Computed values

When Ba5Bi3O (space group I4/mcm) is calculated with r²SCAN, the V/N is 39.3 Å³/atom. We ran r2SCAN+rVV10 on ZrSn(BO3)2 (space group R-3, #148) and found that its V/N is 12.0 Å³/atom. When Zr48IrSi15 (space group P1, #1) is calculated with r²SCAN, the V/N is 20.7 Å³/atom. When ordered Mg0.5Cd0.5SiP2 (space group I-4, #82) is calculated with r2SCAN+rVV10, the V/N is 20.9 Å³/atom. We ran r2SCAN+rVV10 on TaTeCl9 (space group C2/c) and found that its V/N is 28.0 Å³/atom. We ran r2SCAN+rVV10 on AgCu3In4Te8 (space group P1, #1) and found that its V/N is 30.7 Å³/atom. When KMgAsO4 (space group Pc, #7) is calculated with r²SCAN, the V/N is 16.0 Å³/atom. When Mg32Si15B (space group Im-3m, #229) is calculated with r2SCANh, the V/N is 20.8 Å³/atom.